formula & symmetry & theory & result \\
\hline
K$_{3}$NaMgCl$_{6}$ & R-3c & r²SCAN+rVV10 & magnitude of the Na quadrupole coupling constant 1.47 MHz; highest Na NQR frequency 0.734 MHz; EFG tensor eigenvalue V$_{zz}$ for Mg -0.139 ×10²¹ V/m²; asymmetry parameter η of the Mg EFG tensor 0.00; magnitude of the Mg quadrupole coupling constant 0.669 MHz; highest Mg NQR frequency 0.201 MHz \\
LaScSe3 & Pnma & r²SCAN+rVV10 & magnitude of the Sc quadrupole coupling constant 9.38 MHz; highest Sc NQR frequency 1.89 MHz \\
C$_{11}$H$_{13}$BrN$_{2}$O & P2$_{1}$ & r²SCAN+rVV10 & magnitude of the Br quadrupole coupling constant 548 MHz; highest Br NQR frequency 274 MHz \\
KLi$_{2}$AsO$_{4}$ & I-42m & DFT-r2SCAN & magnitude of the Li quadrupole coupling constant 0.224 MHz; highest Li NQR frequency 0.112 MHz; EFG tensor eigenvalue V$_{zz}$ for As -1.58 ×10²¹ V/m²; asymmetry parameter η of the As EFG tensor 0.00; magnitude of the As quadrupole coupling constant 11.9 MHz; highest As NQR frequency 5.93 MHz \\
PtCrHfO$_{6}$ & P4$_{2}$nm & DFT-r2SCAN & magnitude of the Hf quadrupole coupling constant 1119 MHz; highest Hf NQR frequency 233 MHz \\
SrSc$_{3}$(BO$_{3}$)$_{4}$ & R32 & DFT-r2SCAN & magnitude of the Sc quadrupole coupling constant 11.1 MHz; highest Sc NQR frequency 2.25 MHz \\
Co$_{2}$CrO$_{5}$ & C2/c & r²SCAN+U & magnitude of the Cr quadrupole coupling constant 31.0 MHz; highest Cr NQR frequency 16.0 MHz \\
C12H8ClNO2S2 & P-1 & r²SCAN+rVV10 & magnitude of the Cl quadrupole coupling constant 67.8 MHz; highest Cl NQR frequency 34.0 MHz \\
HfZrGe$_{2}$Sb$_{2}$ & P4mm & DFT-r2SCAN & magnitude of the Zr quadrupole coupling constant 5.59 MHz; highest Zr NQR frequency 1.68 MHz; EFG tensor eigenvalue V$_{zz}$ for Ge -17.0 ×10²¹ V/m²; asymmetry parameter η of the Ge EFG tensor 0.02; magnitude of the Ge quadrupole coupling constant 80.7 MHz; highest Ge NQR frequency 13.4 MHz \\
Sr$_{2}$HIO$_{6}$ & P1 & DFT-r2SCAN & magnitude of the I quadrupole coupling constant 181 MHz; highest I NQR frequency 53.7 MHz \\
CsRbMgPb & P2$_{1}$/m & DFT-r2SCAN & magnitude of the Rb quadrupole coupling constant 6.88 MHz; highest Rb NQR frequency 3.69 MHz; EFG tensor eigenvalue V$_{zz}$ for Mg -3.70 ×10²¹ V/m²; asymmetry parameter η of the Mg EFG tensor 0.14; magnitude of the Mg quadrupole coupling constant 17.8 MHz; highest Mg NQR frequency 5.32 MHz \\
TaV$_{2}$Rh & P4$_{2}$/mmc & DFT-r2SCAN & magnitude of the V quadrupole coupling constant 2.57 MHz; highest V NQR frequency 0.544 MHz; EFG tensor eigenvalue V$_{zz}$ for Rh -2.63 ×10²¹ V/m²; asymmetry parameter η of the Rh EFG tensor 0.09 \\
Mg$_{2}$Mn$_{3}$AlS$_{8}$ & C2/m & DFT-r2SCAN & magnitude of the Al quadrupole coupling constant 3.11 MHz; highest Al NQR frequency 0.922 MHz \\
SrNiAlSi$_{2}$ & I-4m2 & DFT-r2SCAN & magnitude of the Ni quadrupole coupling constant 1.60 MHz; highest Ni NQR frequency 0.798 MHz; EFG tensor eigenvalue V$_{zz}$ for Al -1.14 ×10²¹ V/m²; asymmetry parameter η of the Al EFG tensor 0.00; magnitude of the Al quadrupole coupling constant 4.06 MHz; highest Al NQR frequency 1.22 MHz \\
Mg4PdIn & I4/mcm & DFT-r2SCAN & magnitude of the In quadrupole coupling constant 103 MHz; highest In NQR frequency 17.2 MHz \\
hexagonal Bi$_{2}$Ge$_{2}$Te$_{5}$ & P-3m1 & r²SCAN+rVV10 & magnitude of the Ge quadrupole coupling constant 8.79 MHz; highest Ge NQR frequency 1.47 MHz \\
SbBO$_{3}$ & P-1 & r²SCAN+rVV10 & magnitude of the B quadrupole coupling constant 2.63 MHz; highest B NQR frequency 1.33 MHz \\
Ti$_{2}$ZnIn & P4/mmm & DFT-r2SCAN & magnitude of the Zn quadrupole coupling constant 17.9 MHz; highest Zn NQR frequency 5.38 MHz; EFG tensor eigenvalue V$_{zz}$ for In -13.8 ×10²¹ V/m²; asymmetry parameter η of the In EFG tensor 0.00; magnitude of the In quadrupole coupling constant 258 MHz; highest In NQR frequency 43.0 MHz \\
calcium bromide chloride & P2$_{1}$/m & r²SCAN+rVV10 & magnitude of the Br quadrupole coupling constant 20.3 MHz; highest Br NQR frequency 10.5 MHz; EFG tensor eigenvalue V$_{zz}$ for Cl -1.73 ×10²¹ V/m²; asymmetry parameter η of the Cl EFG tensor 0.29; magnitude of the Cl quadrupole coupling constant 3.41 MHz; highest Cl NQR frequency 1.73 MHz \\
Ba2Ag15Ga2 & R-3m & DFT-r2SCAN & magnitude of the Ga quadrupole coupling constant 45.3 MHz; highest Ga NQR frequency 22.6 MHz \\
La$_{2}$PdPt$_{2}$ & Immm & DFT-r2SCAN & magnitude of the Pd quadrupole coupling constant 257 MHz; highest Pd NQR frequency 72.2 MHz \\
Pt$_{8}$Ga$_{2}$Ge & C2/m & DFT-r2SCAN & magnitude of the Ge quadrupole coupling constant 11.2 MHz; highest Ge NQR frequency 1.86 MHz \\
β-copper pyrovanadate & C2/c & r²SCAN+U & magnitude of the V quadrupole coupling constant 4.37 MHz; highest V NQR frequency 0.926 MHz \\
Sc$_{5}$Co$_{2}$Zn & I4/mcm & DFT-r2SCAN & magnitude of the Zn quadrupole coupling constant 4.23 MHz; highest Zn NQR frequency 1.24 MHz \\
LaHfPd$_{4}$Al$_{2}$ & P-6m2 & DFT-r2SCAN & magnitude of the Hf quadrupole coupling constant 1240 MHz; highest Hf NQR frequency 266 MHz; EFG tensor eigenvalue V$_{zz}$ for Al 3.63 ×10²¹ V/m²; asymmetry parameter η of the Al EFG tensor 0.00; magnitude of the Al quadrupole coupling constant 12.9 MHz; highest Al NQR frequency 3.86 MHz \\
Rb$_{2}$NaVF$_{6}$ & R-3m & r²SCAN+U & magnitude of the Na quadrupole coupling constant 0.047 MHz; highest Na NQR frequency 0.023 MHz; EFG tensor eigenvalue V$_{zz}$ for V 8.51 ×10²¹ V/m²; asymmetry parameter η of the V EFG tensor 0.00; magnitude of the V quadrupole coupling constant 10.7 MHz; highest V NQR frequency 2.29 MHz \\
BaSrW$_{2}$O$_{8}$ & I-4m2 & DFT-r2SCAN & magnitude of the Sr quadrupole coupling constant 16.0 MHz; highest Sr NQR frequency 2.67 MHz \\
Hf4ZnIn2 & Cmmm & DFT-r2SCAN & magnitude of the In quadrupole coupling constant 98.3 MHz; highest In NQR frequency 15.5 MHz \\
Y3PdGa3Ge2 & P-62m & DFT-r2SCAN & magnitude of the Ge quadrupole coupling constant 58.6 MHz; highest Ge NQR frequency 9.77 MHz \\
RaSrLuBiO$_{6}$ & Pc & DFT-r2SCAN & magnitude of the Bi quadrupole coupling constant 20.4 MHz; highest Bi NQR frequency 3.22 MHz \\
TiNbSb & Pnma & DFT-r2SCAN & magnitude of the Nb quadrupole coupling constant 46.6 MHz; highest Nb NQR frequency 7.43 MHz; EFG tensor eigenvalue V$_{zz}$ for Sb 5.79 ×10²¹ V/m²; asymmetry parameter η of the Sb EFG tensor 0.88; magnitude of the Sb quadrupole coupling constant 76.0 MHz; highest Sb NQR frequency 20.5 MHz \\
CsKCa$_{2}$Bi$_{2}$ & P4mm & r²SCAN+rVV10 & magnitude of the K quadrupole coupling constant 0.262 MHz; highest K NQR frequency 0.131 MHz; EFG tensor eigenvalue V$_{zz}$ for Ca 1.44 ×10²¹ V/m²; asymmetry parameter η of the Ca EFG tensor 0.09; magnitude of the Ca quadrupole coupling constant 1.42 MHz; highest Ca NQR frequency 0.305 MHz \\